Simulation summary

benitoite-type TiBaSi3O9 | DFT-r2SCAN | maximum over directions of the r2SCAN lattice thermal conductivity (LTC) at 300 K: 4.42 W/mK
Sr3Al2As4 in C2/c | DFT-r2SCAN | maximum over directions of the r2SCAN lattice thermal conductivity (LTC) at 300 K: 1.94 W/mK
indium titanate in Pnma | DFT-r2SCAN | maximum over directions of the r2SCAN lattice thermal conductivity (LTC) at 300 K: 5.90 W/mK
Ca2SnO4 in Pbam | DFT-r2SCAN | maximum over directions of the r2SCAN lattice thermal conductivity (LTC) at 300 K: 16.92 W/mK
hexagonal yttrium oxide sulfide in P-3m1 | DFT-r2SCAN | maximum over directions of the r2SCAN lattice thermal conductivity (LTC) at 300 K: 17.51 W/mK
SrLu2O4 in Cmcm | DFT-r2SCAN | maximum over directions of the r2SCAN lattice thermal conductivity (LTC) at 300 K: 12.42 W/mK
SrSiN2 in P2_1/c | DFT-r2SCAN | maximum over directions of the r2SCAN lattice thermal conductivity (LTC) at 300 K: 5.45 W/mK
ZrY2O5 in P2_1/c, temperature: 300 | DFT-r2SCAN | maximum over directions of the r2SCAN lattice thermal conductivity (LTC) at 300 K: 1.98 W/mK | isotopically pure average lattice thermal conductivity at 300 K (r2SCAN, BTE): 1.73 W/mK | fractional four-phonon contribution to the inverse lifetime of heat-carrying phonons at 300 K from Boltzmann transport theory at the r2SCAN level: 17.7 % | r2SCAN BTE mean free path Λ_50 at 50% thermal conductivity accumulation at 300 K: 8.5 nm | lattice contribution to the thermal conductivity along a at 300 K (Boltzmann transport, r2SCAN functional): 1.55 W/mK | b-axis lattice thermal conductivity at 300 K from the Boltzmann transport equation with r2SCAN: 1.98 W/mK